Simulation summary

crystal & symmetry & case & theory & remark & result & experiment \\
\hline
monoclinic Ag4SbSe4 & C2/m & (110) face, 7.4 Å thick layer & PBEsol & doubtful: the gap is so narrow that the bands may be crossed or inverted & calculated band gap E_g 0.09 eV & - \\
rhombohedral Zn2HfGeO6 & R3 & - & HSEsol & doubtful & reciprocal of the direction-averaged inverse hole effective mass 1.285 mₑ & - \\
hexagonal NbRuGe & P-6m2 & - & vdW-DF-cx & - & DOS within ~0.4 eV of E_F 0.549 states/eV per atom & - \\
orthorhombic CsOsNO3 & Pnma & point defect P_O (3-fold site), substitution level 1/12 & r2SCAN & - & total spin moment per cell 1 μ_B; maximum local spin moment 0.417 μ_B & - \\
tetragonal ZrTa4C5 & I4/mmm & (110) face, 9.0 Å thick layer & HSE06 & - & work function φ 3.33 eV & Ta0.8Zr0.2C (alloy): work function = 4.01 eV (polycrystal, 1800 K, effective work function for A = 120 A/cm2/K2, vacuum hot-pressed, thermionic emission) \\
tetragonal FePt4Pd4 & I4/mmm & - & OFR2 & - & magnetization M 0.61 Bohr magnetons per atom & - \\
Mg3ZnC4N8 & R-3m & - & PBEsol & - & heat of formation -0.50 eV/atom & - \\
InCu3O2 & Cmce & (110) surface, 4.6 Å film & HSEsol & - & conduction band minimum below the vacuum level 3.35 eV & - \\
Ag5Cu2 & C2/m & neutral Ag-on-Cu antisite, 35-atom cell & HSE06 & - & DOS within ~0.4 eV of E_F 0.238 states/eV per atom & - \\
HgTlCl & - & (100) film, about 9 Å thick (on the ordered crystal's own axes), with I for the outermost Cl & HSE06 & - & IP 5.24 eV & - \\
monoclinic Nb2Ti3C5 & C2/m & - & LDA & - & DOS within ~0.2 eV of E_F 0.296 states/eV per atom & - \\
orthorhombic SrCa2Ir & Cmcm & (001) face, 18.4 Å thick layer & LDA & - & DOS within ~0.2 eV of E_F 0.502 states/eV per atom & - \\